{"compound": "As-for-Si substitution at plane 4, site 1 (4-fold coordinated by Si) in wide sample 5 of the a-Ti0.50Si0.50-on-Si contact", "method": "a tunnelling model on r2SCAN (VASP, relaxed)", "log10 of the contact resistivity in Ω cm²": -9.42}